DFT results

When a defect pair of antisite C on the Si sublattice and an Al atom occupying a Si lattice site (C(Si)–Al(Si)) in 3C-silicon carbide (in its lowest form at each charge) is calculated with hybrid DFT (HSE06) (remark: not checked against measurements), the relaxation volume (charge -1, Fermi level at the valence band top) is -6.2 Å³, the relaxation volume (charge -1, Fermi level at the conduction band bottom) is -5.8 Å³, the slope of the formation energy with tensile biaxial strain in the (001) plane (charge -1, Fermi level at the valence band top, minimum over orientations) is 104 meV/%, the slope of the formation energy with tensile biaxial strain in the (001) plane (charge -1, Fermi level at the valence band top, maximum over orientations) is 128 meV/%, the slope of the formation energy with tensile strain under uniaxial stress along [110] (charge -1, Fermi level at the valence band top, minimum over orientations) is 48 meV/% and the slope of the formation energy with tensile strain under uniaxial stress along [110] (charge -1, Fermi level at the valence band top, maximum over orientations) is 69 meV/%.